Calculated properties

La₅ZnTe₄ in I4/m, tetragonal by r2SCAN+rVV10 → formation enthalpy -1.53 eV atom⁻¹